First-principles data

PBEsol predicts that scheelite-type HfSiO4 [I41/a] has a calculated E$_{gap}$ of 4.87 eV. Measurements on HfSiO4 (amorphous) find a band gap of 6.0 eV.

PBE predicts that Sr2RhO2S2 [Imm2] (+1.5% uniaxial strain along [001], other dimensions held) has a calculated E$_{gap}$ of 0.00 eV.

r²SCAN+rVV10 gives monoclinic ordered Sn$_{0.5}$Ge$_{0.5}$Se [Pm, no. 6] a calculated E$_{gap}$ of 0.00 eV.

revPBE predicts that tetragonal sodium iron arsenide (NaFeAs) [P4/nmm, no. 129] (+2% uniaxial strain along [001]) (remark: doubtful) has a calculated E$_{gap}$ of 0.00 eV.

PBE gives GeSc2Se2Te2 [Imm2] a calculated E$_{gap}$ of 0.40 eV.

PBE predicts that cubic ordered Si$_{0.375}$Ge$_{0.625}$ [P$\bar{4}$3m, no. 215] (+1% biaxial strain in the (001) plane) (remark: doubtful: the gap is so narrow that the bands may be crossed or inverted) has a calculated E$_{gap}$ of 0.14 eV.

PBE0@PBE gives rhombohedral CsTlPb$_2$F$_6$ [R3, no. 146] (+0.5% biaxial strain in the (0001) plane) a calculated E$_{gap}$ of 5.31 eV.

LAK predicts that monoclinic Ba$_2$LaTaO$_6$ [C2/m, no. 12] (+2% biaxial strain in the (001) plane) has a calculated E$_{gap}$ of 4.29 eV.

HSE06 predicts that AgAl5S8 [F-43m] (at 6 GPa) has a calculated E$_{gap}$ of 2.45 eV.

GW (G0W0 from PBE) gives tetragonal Ga$_2$AlSb$_3$ [I$\bar{4}$m2, no. 119] a calculated E$_{gap}$ of 1.05 eV.

GW (G0W0 from PBEsol) predicts that trigonal CdSiCS [P3m1, no. 156] (-0.5% uniaxial strain along [0001]) has a calculated E$_{gap}$ of 1.53 eV.

r2SCAN gives hexagonal NbMoPt$_6$ [P$\bar{6}$m2, no. 187] (on the lattice of NbMoCo6) a calculated E$_{gap}$ of 0.00 eV.

r2SCAN predicts that L10 NiFe (+1.8% shear strain between [110] and [001]) has a calculated E$_{gap}$ of 0.00 eV.

r²SCAN+rVV10 predicts that trigonal Ba$_2$Bi$_2$Se$_5$ [P$\bar{3}$m1, no. 164] has a calculated E$_{gap}$ of 0.71 eV.

HSE06@PBE gives monoclinic Na$_2$H$_2$OTe [Pm, no. 6] a calculated E$_{gap}$ of 2.33 eV.

r2SCAN gives a nanosheet of ordered GeSe$_{0.5}$Te$_{0.5}$ (+1% biaxial strain in its plane) a calculated E$_{gap}$ of 0.85 eV.